Calculated properties

[r2SCAN+U] Ta2CoMg2O8 [#15]: electron mass (at 14° from the normal to the ab plane) = 5.7 m_e, electron mass (at 14° from a) = 10 m_e, electron mass (along b) = 15 m_e
[r2SCAN+rVV10] tetragonal SnK2Cl6: electron mass (in the ab plane) = 0.65 m_e, electron mass (along c) = 0.58 m_e
[r2SCAN+rVV10] LiGdTe2 [R-3m]: electron mass (in the ab plane) = 0.41 m_e, electron mass (along c) = 0.52 m_e
[r²SCAN] CdLiKS2 [#156]: electron mass (in the ab plane) = 0.23 m_e, electron mass (along c) = 0.36 m_e